DFT-PBEsol run on hydroxylated (-111)-oriented monoclinic HfO2 surface with 2.3 × 10¹⁴ terminal and 2.3 × 10¹⁴ bridging OH per cm², band of the antisymmetric Si-Cl stretch of Cl bonded to Si (2 modes per cell) at the reacting site after the step O-H* + Si2Cl6 → O-Si(SiCl3)Cl2* + HCl (SiCl3 = trichlorosilyl), 1.3 nm² cell (remark: such values missed their lab check in r2SCAN+rVV10; the product may have lower forms) finished: ω_harm (intensity-weighted mean) = 561 cm⁻¹
r2SCAN+rVV10 run on OH-terminated α-cristobalite SiO2(101) with 4.9 single Si-OH groups per nm², band of the O-H stretch of OH bonded to Si (one mode per cell) at the reacting site before the step Hf-O-H* + ZrCl4 → Hf-O-ZrCl3* + HCl (earlier: HfCl4 binds at O-H and loses Cl as HCl, then H2O replaces the grafted group's Cl with OH, releasing HCl (three times)), 1.6 nm² cell (remark: such values missed their lab check in r2SCAN+rVV10) finished: harmonic vibrational frequency = 3795 cm⁻¹, Morse-corrected vibrational frequency = 3608 cm⁻¹, harmonic vibrational frequency upon H-to-D isotopic substitution = 2763 cm⁻¹
r2SCAN+rVV10 run on bare (100) facet of MgO, band of the symmetric C-H stretch of CH3 bonded to Si (2 modes per cell) at the reacting site after the step SiMe3(NMe2) → SiMe3* + NMe2*, 1.4 nm² cell (remark: such values missed their lab check in r2SCAN+rVV10; the product may have lower forms) finished: ω_harm (intensity-weighted mean) = 3003 cm⁻¹, Morse-corrected vibrational frequency = 2874 cm⁻¹, harmonic vibrational frequency upon H-to-D isotopic substitution = 2159 cm⁻¹
DFT-PBEsol run on Ru(0001) with no preadsorbed species, band of the in-plane vibration of H bonded to three Ru (mixed with the up-and-down vibration of H bonded to three Ru; the higher in wavenumber of 2 such; 3 modes per cell) at the reacting site after the step SiH3* → SiH2* + H* (earlier: SiH4 dissociates at its bond to H), 1.0 nm² cell (remark: such values missed their lab check in r2SCAN+rVV10; other bonds also changed, which the equation doesn't show; the product may have lower forms) finished: ω_harm (intensity-weighted mean) = 776 cm⁻¹
rev-vdW-DF2 run on Si(100)-(2×1) surface made up of H–Si–Si–NH2 dimers with all NH2 groups on one side of the row, band of the wag of NH2 bonded to Si (the higher in wavenumber of 2 such; one mode per cell) at the reacting site after the step N-H* + MoO2Cl2 → N-MoO2Cl* + HCl, 1.2 nm² cell (remark: the product may have lower forms) finished: harmonic vibrational frequency = 626 cm⁻¹
DFT-r2SCAN run on diamond-cubic Ge in Fd-3m, N on Ge's site next to Sn on Ge's site, at the measured lattice, charge -1, Cs symmetry, local vibrational mode: the 2nd highest of 2 (remark: the structure may be metastable in r2SCAN) finished: harmonic frequency = 542 cm⁻¹, harmonic mode frequency ω (64-site supercell, Brillouin zone sampled at one point) = 532 cm⁻¹, ν̃_harm (¹⁴N → ¹⁵N at the defect's N) = 525 cm⁻¹
rev-vdW-DF2 run on hydroxylated α-Al2O3(0001) (15.3 bridging OH/nm²), band of the O-H stretch of hydrogen-bonded OH bonded to two Al and Hf (one mode per cell) at the reacting site after the step O-H* + O-Hf(OH)3* → (O)2Hf(OH)2* + H2O (earlier: HfCl4 binds at O-H and loses Cl as HCl, then H2O replaces the grafted group's Cl with OH, releasing HCl (three times)), 1.4 nm² cell (remark: such values missed their lab check in r2SCAN+rVV10; the product may have lower forms) finished: harmonic vibrational frequency = 3317 cm⁻¹
r2SCAN+rVV10 run on NH2/NH-terminated β-Si3N4(0001) (6.0 NH2 nm⁻², 6.0 NH nm⁻²), band of the N-H stretch of hydrogen-bonded NH2 bonded to Hf and Si (the lower in wavenumber of 2 such; one mode per cell) at the reacting site before the step N-H* + N-Hf(NH2)3* → (N)2Hf(NH2)2* + NH3 (earlier: HfCl4 binds at N-H and loses Cl as HCl, then NH3 replaces the grafted group's Cl with NH2, releasing HCl (three times)), 1.5 nm² cell (remark: such values missed their lab check in r2SCAN+rVV10) finished: harmonic vibrational frequency = 3262 cm⁻¹, harmonic vibrational frequency upon H-to-D isotopic substitution = 2370 cm⁻¹